Calculated properties

## LaAgO<sub>2</sub> [P6<sub>3</sub>/mmc, #194]
LDA results
remark: doubtful: it includes the strain energy of another functional's geometry
enthalpy of formation: -2.2 eV atom⁻¹

## NaAgSe [F-43m]
r2SCAN results
cell volume per atom: 23 Å3/atom

## LaRuRhP2 [I-4m2]
r2SCAN results
enthalpy of formation: -1.2 eV atom⁻¹

## PtRu [P4/mmm, #123]
AM05 results
lowest zone-center optical phonon frequency (negative if imaginary): 165.3 cm-1

## Na2BaSrAs2 [P-4m2]
N12 results
remark: without LO-TO splitting
highest optical phonon frequency at Γ: 167 cm-1

## Ti<sub>3</sub>S<sub>5</sub>Se [Cm, #8], cell parameters taken from Ge<sub>3</sub>S<sub>5</sub>Se
rVV10 results
remark: without LO-TO splitting
highest optical phonon frequency at Γ: 332 cm-1

## TaCsOBrCl<sub>3</sub> [P1, #1]
r2SCAN results
remark: without LO-TO splitting
highest optical phonon frequency at Γ: 632 cm-1

## ZrBa<sub>2</sub>S<sub>2</sub>Se<sub>2</sub> [I4/mmm, #139]
PET-OMat-S (machine-learned potential) results
cell volume per atom: 30 Å3/atom

## Ba2PSbO6 [Fm-3m]
PBEsol results
bulk modulus K: 153 GPa

## Hg5S4Te [R3m]
MACE-MPA-0+D3(BJ) (machine-learned potential) results
bulk modulus K: 49 GPa

## Hf<sub>3</sub>S<sub>4</sub>Se<sub>2</sub> [P3m1, #156]
PBEsol+SOC results
theoretical band-gap energy: 0.4 eV

## Au<sub>4</sub>Ca<sub>4</sub>Sb<sub>3</sub>As [Imm2, #44]
r2SCAN results
theoretical density: 7.738 g cm⁻³
nearest-neighbor distance averaged over all atoms: 2.828 angstrom
a-axis length: 4.592 angstrom
lattice parameter b: 16.30 angstrom
unit-cell parameter c: 7.964 angstrom
mean bond length between the Sb site and its 3 nearest neighbours: 2.675 angstrom

## Ga<sub>2</sub>CuAsTe<sub>2</sub> [I-4m2, #119]
LDA results
lowest zone-center optical phonon frequency (negative if imaginary): 52.49 cm-1

## VZr<sub>3</sub>CN [Imm2, #44]
MACE-MPA-0 (machine-learned potential) results
Voigt–Reuss–Hill shear modulus: 65.16 GPa
polycrystalline Young's modulus (Hill): 170.6 GPa
Poisson's ratio (Hill): 0.309
polycrystalline longitudinal elastic wave velocity v<sub>l</sub>: 6.121 km/s
polycrystalline transverse sound velocity: 3.217 km/s
θ<sub>D</sub> from the mean sound velocity: 430.4 K

## TiPH [F-43m]
PBEsol+DMFT results
maximum long-time d-shell magnetic moment in the paramagnetic phase: 0.151 Bohr magnetons
largest instantaneous d-electron local moment: 1.546 Bohr magnetons
quasiparticle mass renormalisation: 1.172

## CdSbO2F [P21/m]
HSE06+BSE results
refractive index at 589 nm including excitonic effects: 2.253